r²SCAN+D3(BJ) gives CaHOAt in No. 12 a mean electronic relative permittivity of 3.791 and a long-wavelength refractive index (mean over directions) of 1.947.